Calculated properties

TiSiC$_2$(11$\bar{2}$0) surface (R3m), 6.3 Å thick film
functional: DFT-PBEsol
electron affinity: 3.5 eV

Ga2SeS (P-3m1)
functional: HSE06@PBE
calculated energy gap: 2.0 eV

PtCoO$_2$(11$\bar{2}$0) surface (R$\bar{3}$m), 8.4 Å thick film
functional: DFT-PBEsol
WF: 4.7 eV

Ba$_3$SrSn$_4$O$_{12}$ (Pmm2)
functional: SevenNet-l3i5 (machine-learned potential)
highest phonon frequency at q = 0 for the cell used in the calculation: 692.6 cm⁻¹
energy of mixing ΔE$_{mix}$ (reference states: SrSnO$_3$ and BaSnO$_3$, both in space group Imma): 9.033 meV per atom